Formula, Method, Shear modulus G [GPa], Elastic modulus (E) [GPa]
wolframite-type MnMoO4, r2SCAN+U, 40, 109